Computed values

Cu3Au-type HfRh3, (111) face, t_film = 9.0 Å; r²SCAN; average nearest-neighbor distance ⟨dNN⟩ 2.683 Å; slab thickness d between the centres of the outermost atoms 6.676 Å; minimum distance between any two atoms 2.678 Å
Cd3SeS2 (Imm2), Te at the S position (Te_{S}), substituted fraction x = 1/10; r²SCAN; substitutional energy 0.68 eV